Calculated properties

## amorphous InGaZnO4 (a-InGaZnO4), O atom (neighbours Zn at 1.91 Å (which has 4 O), Zn at 2.06 Å (5 O), In at 2.15 Å (5 O), In at 2.35 Å (6 O); 1.79 Å from the defect) at an O vacancy (charge +2; the missing O was bonded to 1 In, 1 Ga and 1 Zn; nearest metals In at 2.1 Å, Ga at 2.3 Å, Zn at 2.4 Å, In at 3.0 Å and In at 3.4 Å), broadened by 1 eV, energy scale aligned to the experimental peak of ZnO
LAK with a full core hole on r²SCAN geometries results
remark: not checked against measurements; a learned potential made the glass
oxygen K-edge photoabsorption cross section at peak 1 of 3: 0.95 Mb
O K-edge XAS peak cross-section (peak 2 of 3): 0.78 Mb
σ_abs at the 3rd of 3 O K-edge peaks: 0.47 Mb